Compound, Case, Functional, Remark, Result
the reaction SiHOC(CH3)(CHC(CH3)(O))* → acac* + SiH* on Ru(10-11), acac: acetylacetonate, RPBE//rev-vdW-DF2, -, "ETS − EIS, with the adsorbed reactant as initial state 0.35 eV"
Ta(CH3)3Cl2* → Ta(CH3)3Cl* + Cl* on the N-terminated ε-TaN(10-11) surface, -, optB88-vdW//rev-vdW-DF2, the same calculation in rev-vdW-DF2 missed its lab check; it probably has a faster way to split, "ETS − EIS, with the adsorbed reactant as initial state 0.21 eV; transition-state energy relative to the gas-phase reactant -3.30 eV"
the reaction CH2CH* → C2H2* + H* on Co(0001), -, r²SCAN+rVV10//rev-vdW-DF2, the same calculation in rev-vdW-DF2 missed its lab check, "ETS − EIS, with the adsorbed reactant as initial state 0.04 eV"
the reaction MoH2Cp2* → MoH2(Cp)* + (Cp)* on Mo(110) precovered with 11.4 O per nm², 1.75 nm² cell, r²SCAN+rVV10//rev-vdW-DF2, "the same calculation in rev-vdW-DF2 missed its lab check on clean surfaces' barriers; the layer has a lower arrangement that the search missed; the barrier may be far too high, as the path may not begin at the reactant's lowest pose", "ETS − EIS, with the adsorbed reactant as initial state 2.05 eV; transition-state energy relative to the gas-phase reactant -0.34 eV"